First-principles data

NiAs-type MgSe in P6₃/mmc by BEEF-vdW -> energy of formation -1.2 eV/atom; vs measured: MgSe (phase not stated): formation enthalpy -272.9 kJ/mol
Ti₃RhCo₄Ir₄ in P2/m by HSE06 (remark: doubtful: the cell isn't fully relaxed) -> energy of formation -0.7 eV/atom
VPd2NiGe2 in P-4m2 by optB88-vdW (remark: doubtful: it includes the strain energy of another functional's geometry) -> energy of formation -0.2 eV/atom
Zr5Ti3N8 in P4/mmm by PBEsol -> energy of formation -1.9 eV/atom
Hf₃Pd₂In₃ in P6̄2m by PBEsol -> energy of formation -0.5 eV/atom
Pb₃CdSeTe₃ in Amm2 by PET-OMat-S (machine-learned potential) -> energy of formation -0.4 eV/atom
CaMgYZn in P4mm by PBEsol -> energy of formation -0.2 eV/atom
KRuO₃ in P2₁/c by r2SCAN -> energy of formation -1.4 eV/atom